DFT results

Crystal  Case  Theory  Remark  Result
bare (110)-oriented molybdenum surface  ordered monolayer of the phosphonic acid C6H6F9O3P (R-PO(OH)2 → RPO3H* + ½ H2, R = 1H,1H,2H,2H-perfluorohexyl)  rev-vdW-DF2  not checked against measurements; a small difference, which magnifies errors  reaction energy per additional molecule as coverage goes from 2.38 to 2.86 nm⁻² (negative if favourable) -3.0 eV; reaction energy per additional molecule as coverage goes from 2.86 to 3.58 nm⁻² (negative if favourable) -3.1 eV
methylated amorphous SiO₂ with 2.8 × 10¹⁴ Si-CH₃/cm² and 1.4 × 10¹⁴ OH/cm² (SiOCH model)  inhibitor layer of (3-aminopropyl)triethoxysilane (bound by APTES + H* → SiC7H18NO2* + C2H6O), 1.45 nm² supercell  rev-vdW-DF2//r²SCAN+rVV10  r2SCAN+rVV10 missed its lab check on layers' densities and losses; another form might fill its gaps; one patch of a glass that a learned potential made; the slab may have a lower form; this layer may not form  differential reaction energy per molecule between coverages of 0 and 0.7 nm⁻² -0.88 eV; differential reaction energy per molecule between coverages of 0.7 and 1.4 nm⁻² 0.42 eV
Ru (0001), bare  inhibitor layer of benzoic acid (bound by PhCOOH → C7H5O2* + ½ H2), 1.57 nm² supercell  r²SCAN+rVV10  this method missed its lab check on layers' densities and losses  differential reaction energy per molecule between coverages of 0 and 0.6 nm⁻² -3.62 eV; differential reaction energy per molecule between coverages of 0.6 and 1.3 nm⁻² -3.64 eV; differential reaction energy per molecule between coverages of 1.3 and 1.9 nm⁻² -3.66 eV; differential reaction energy per molecule between coverages of 1.9 and 2.5 nm⁻² -1.22 eV
bare Pt(111)  inhibitor layer of acetic acid (bound by AcOH → C2H3O2* + ½ H2), 1.67 nm² cell  RPBE//r²SCAN+rVV10  r2SCAN+rVV10 missed its lab check on layers' densities and losses  differential reaction energy per molecule between coverages of 0 and 0.6 nm⁻² 0.53 eV; differential reaction energy per molecule between coverages of 0.6 and 1.2 nm⁻² 0.60 eV; differential reaction energy per molecule between coverages of 1.2 and 2.4 nm⁻² 0.68 eV; differential reaction energy per molecule between coverages of 2.4 and 3 nm⁻² 0.79 eV; differential reaction energy per molecule between coverages of 3 and 4.2 nm⁻² 0.79 eV; differential reaction energy per molecule between coverages of 4.2 and 4.8 nm⁻² 0.97 eV
amorphous Al2O3 with 7.2 OH per nm²  inhibitor layer of aniline (bound by aniline + OH* → C6H6N* + H2O), 1.11 nm² cell  ωB97M-V//r²SCAN+rVV10  r2SCAN+rVV10 missed its lab check on layers' densities and losses; one patch of a glass that a learned potential made; the slab has a lower form  differential reaction energy per molecule between coverages of 0 and 0.9 nm⁻² 0.06 eV; differential reaction energy per molecule between coverages of 0.9 and 1.8 nm⁻² 0.15 eV; differential reaction energy per molecule between coverages of 1.8 and 2.7 nm⁻² 0.14 eV; differential reaction energy per molecule between coverages of 2.7 and 3.6 nm⁻² 0.39 eV
Cu (111), bare  inhibitor layer of 1-hexyne (bound by BuCCH → C6H9* + ½ H2), 1.48 nm² supercell  optB88-vdW//r²SCAN+rVV10  r2SCAN+rVV10 missed its lab check on layers' densities and losses  differential reaction energy per molecule between coverages of 4 and 4.7 nm⁻² -0.67 eV; differential reaction energy per molecule between coverages of 4.7 and 5.4 nm⁻² -1.09 eV; differential reaction energy per molecule between coverages of 5.4 and 6.1 nm⁻² -1.49 eV; differential reaction energy per molecule between coverages of 6.1 and 6.7 nm⁻² 1.03 eV
pristine Cu₂O(111)  ordered monolayer of the thiol C6H6S (R-SH → RS* + H*, R = phenyl, H* on a surface anion)  BEEF-vdW on rev-vdW-DF2 geometries  not checked against measurements; a non-stoichiometric surface may be more stable; a small difference, which magnifies errors; at one density or more, the molecules pull a cation off the surface, and may etch it; at one density or more, includes a rearrangement of the surface  reaction energy per additional molecule as coverage goes from 3.23 to 4.84 nm⁻² (negative if favourable) -1.0 eV
bare TiN(100)  inhibitor layer of hexanethiol (bound by HexSH → C6H13S* + ½ H2), 1.78 nm² cell  r²SCAN+rVV10  this method missed its lab check on layers' densities and losses; its electronic state is in doubt  differential reaction energy per molecule between coverages of 5.6 and 6.2 nm⁻² 0.47 eV
Mo native oxide, modeled as a-MoO₃ with 4.1 OH/nm²  inhibitor layer of acetic acid (bound by AcOH + OH* → C2H3O2* + H2O), 1.46 nm² supercell  HSE06-D3(BJ)//r²SCAN+rVV10  r2SCAN+rVV10 missed its lab check on layers' densities and losses; one patch of a glass that a learned potential made; the full layer is unfavourable at 200 °C and 100 Pa  differential reaction energy per molecule between coverages of 3.4 and 4.1 nm⁻² 0.52 eV
a-HfO₂ with a surface OH coverage of 6.7 per nm²  inhibitor layer of diethyl sulfide (bound by Et2S → Et2S*), 1.19 nm² supercell  ωB97M-V//r²SCAN+rVV10  r2SCAN+rVV10 missed its lab check on layers' densities and losses; one patch of a glass that a learned potential made; this layer may not form  differential reaction energy per molecule between coverages of 0 and 0.8 nm⁻² -1.28 eV; differential reaction energy per molecule between coverages of 0.8 and 1.7 nm⁻² -0.72 eV; differential reaction energy per molecule between coverages of 1.7 and 2.5 nm⁻² -0.84 eV
bare rutile TiO2(110)  ordered monolayer of the thiol C18H38S (R-SH → RS* + H*, R = octadecyl, H* on a surface anion)  rev-vdW-DF2  not checked against measurements; sensitive to the slab's thickness; a small difference, which magnifies errors; at one density or more, not every molecule is bonded to the surface; at one density or more, protons moved, so the layer isn't quite the equation's product  reaction energy per additional molecule as coverage goes from 3.49 to 5.23 nm⁻² (negative if favourable) -1.6 eV
pristine m-WO₃(001)  ordered monolayer of the phosphonic acid C18H39O3P (R-PO(OH)2 → RPO3H* + H*, R = octadecyl, H* on a surface anion)  rev-vdW-DF2  not checked against measurements; a small difference, which magnifies errors; at one density or more, protons moved, so the layer isn't quite the equation's product  reaction energy per additional molecule as coverage goes from 1.84 to 3.69 nm⁻² (negative if favourable) -3.4 eV
bare W(110)  inhibitor layer of diethyl sulfide (bound by Et2S → C2H5S* + C2H5*), 1.48 nm² cell  optB88-vdW//r²SCAN+rVV10  r2SCAN+rVV10 missed its lab check on layers' densities and losses  differential reaction energy per molecule between coverages of 0 and 0.7 nm⁻² -3.03 eV; differential reaction energy per molecule between coverages of 0.7 and 1.3 nm⁻² -3.04 eV; differential reaction energy per molecule between coverages of 1.3 and 2 nm⁻² -2.91 eV; differential reaction energy per molecule between coverages of 2 and 2.7 nm⁻² -2.54 eV; differential reaction energy per molecule between coverages of 2.7 and 3.4 nm⁻² -0.67 eV
hydroxylated monoclinic ZrO2(-111), with 4.5 bridging OH per nm²  inhibitor layer of butanal (bound by butanal + H* → C4H9O*), 1.33 nm² cell  HSE06-D3(BJ)//r²SCAN+rVV10  r2SCAN+rVV10 missed its lab check on layers' densities and losses  differential reaction energy per molecule between coverages of 0 and 0.8 nm⁻² -1.58 eV; differential reaction energy per molecule between coverages of 0.8 and 1.5 nm⁻² -1.63 eV; differential reaction energy per molecule between coverages of 1.5 and 2.3 nm⁻² -1.61 eV; differential reaction energy per molecule between coverages of 2.3 and 3 nm⁻² -1.47 eV; differential reaction energy per molecule between coverages of 3 and 3.8 nm⁻² -0.68 eV
OH-terminated hexagonal La₂O₃(0001) at a coverage of 10.0 OH nm⁻²  inhibitor layer of aniline (bound by aniline + OH* → C6H6N* + H2O), 1.20 nm² supercell  rev-vdW-DF2//r²SCAN+rVV10  r2SCAN+rVV10 missed its lab check on layers' densities and losses; sensitive to the site; the slab has a lower form  differential reaction energy per molecule between coverages of 0 and 0.8 nm⁻² 0.25 eV; differential reaction energy per molecule between coverages of 0.8 and 1.7 nm⁻² 0.41 eV; differential reaction energy per molecule between coverages of 1.7 and 2.5 nm⁻² 0.34 eV
a-Ta₂O₅ with a surface OH coverage of 4.7 per nm²  inhibitor layer of ethanol (bound by EtOH + OH* → C2H5O* + H2O), 1.27 nm² supercell  rev-vdW-DF2//r²SCAN+rVV10  r2SCAN+rVV10 missed its lab check on layers' densities and losses; one patch of a glass that a learned potential made; the slab has a lower form  differential reaction energy per molecule between coverages of 0 and 0.8 nm⁻² -0.31 eV; differential reaction energy per molecule between coverages of 0.8 and 1.6 nm⁻² -0.33 eV; differential reaction energy per molecule between coverages of 1.6 and 2.4 nm⁻² -0.33 eV; differential reaction energy per molecule between coverages of 2.4 and 3.1 nm⁻² -0.28 eV; differential reaction energy per molecule between coverages of 3.1 and 3.9 nm⁻² -0.28 eV; differential reaction energy per molecule between coverages of 3.9 and 4.7 nm⁻² 0.17 eV
bare GaN(10-10)  ordered monolayer of the thiol C8H18S (R-SH → RS* + H*, R = octyl, H* on a surface anion)  rev-vdW-DF2  not checked against measurements; a small difference, which magnifies errors  reaction energy per additional molecule as coverage goes from 2.43 to 3.04 nm⁻² (negative if favourable) -3.8 eV; reaction energy per additional molecule as coverage goes from 3.04 to 4.06 nm⁻² (negative if favourable) -3.1 eV
clean C54-TiSi₂(001)  inhibitor layer of butanal (bound by butanal → C4H7O* + H*), 1.57 nm² supercell  r²SCAN+rVV10  this method missed its lab check on layers' densities and losses; the slab has a lower form  differential reaction energy per molecule between coverages of 0 and 0.6 nm⁻² -2.01 eV; differential reaction energy per molecule between coverages of 0.6 and 1.3 nm⁻² -2.30 eV; differential reaction energy per molecule between coverages of 1.3 and 1.9 nm⁻² -1.90 eV; differential reaction energy per molecule between coverages of 1.9 and 2.6 nm⁻² -1.48 eV; differential reaction energy per molecule between coverages of 2.6 and 3.2 nm⁻² -1.45 eV; differential reaction energy per molecule between coverages of 3.2 and 3.8 nm⁻² -0.94 eV
bare rutile SnO2(110)  ordered monolayer of the thiol C8H18S (R-SH → RS* + H*, R = octyl, H* on a surface anion)  optB88-vdW on rev-vdW-DF2 geometries  not checked against measurements; sensitive to the slab's thickness; a small difference, which magnifies errors  reaction energy per additional molecule as coverage goes from 2.33 to 3.11 nm⁻² (negative if favourable) -2.3 eV
bare (110)-oriented tantalum surface  ordered monolayer of the carboxylic acid C9H18O2 (R-COOH → RCOO* + ½ H2, R = octyl)  r²SCAN+rVV10 on rev-vdW-DF2 geometries  not checked against measurements; a small difference, which magnifies errors; at one density or more, a carboxylate has bent over, and binds through its carbon too  reaction energy per additional molecule as coverage goes from 3.72 to 4.35 nm⁻² (negative if favourable) -3.6 eV; reaction energy per additional molecule as coverage goes from 4.35 to 5.21 nm⁻² (negative if favourable) -1.5 eV
H/Si(100)-(2×1) (1 H on each dimer atom)  ordered monolayer of the alkene C8H7F9 (Si-H* + R-CH=CH2 → Si-CH2CH2R*, R = 1H,1H,2H,2H-perfluorohexyl)  rev-vdW-DF2  not checked against measurements; a small difference, which magnifies errors  reaction energy per additional molecule as coverage goes from 2.26 to 3.38 nm⁻² (negative if favourable) -1.8 eV